[HLE17] Ti3S4Se2 [#156]: mean density of states in a window of roughly ±0.4 eV centred on E_F = 0.304 states/eV per atom
[DFT-r2SCAN] Zr6RuTe2 [#157], point defect Br_{Te}, on 1 of 6 sublattice sites: mean density of states in a window of roughly ±0.4 eV centred on E_F = 0.741 states/eV per atom
[DFT-r2SCAN] Sr2Pd2Si3Ge3 [C2]: mean density of states in a window of roughly ±0.4 eV centred on E_F = 0.326 states/eV per atom, enthalpy of mixing ΔH_mix from the I4mm end members SrPdSi3 and SrPdGe3 = 6.106 meV per atom
[DFT-HSE06] Ta4TiPt3 [#65]: mean density of states in a window of roughly ±0.4 eV centred on E_F = 0.505 states/eV per atom
[N12] BaIrZnIn [#160], point defect Cu_{Zn}, on 1 of 8 sublattice sites: mean density of states in a window of roughly ±0.4 eV centred on E_F = 0.589 states/eV per atom
[WC] Mn2Al5Cd7 [C2]: mean density of states in a window of roughly ±0.4 eV centred on E_F = 0.501 states/eV per atom, spin polarisation of the electronic states near the Fermi level = -29.56 %, largest local magnetic moment (spin contribution) = 2.735 Bohr magnetons
[SOGGA11] FeNi6Al [#123]: mean density of states in a window of roughly ±0.4 eV centred on E_F = 0.913 states/eV per atom, spin polarisation of the electronic states near the Fermi level = -24.90 %, largest local magnetic moment (spin contribution) = 2.675 Bohr magnetons
[DFT-PBEsol] D022 vanadium trialuminide [#139], point defect Sr_{V}, on 1 of 9 sublattice sites: mean density of states in a window of roughly ±0.4 eV centred on E_F = 0.359 states/eV per atom